Simulation summary

TiIrSi$_{2}$, thin (100)-oriented layer, about 8 Å thick (on the ordered crystal's own axes), with Co for the outermost Ir | DFT-PBEsol | calculated E$_{gap}$ 0.0 eV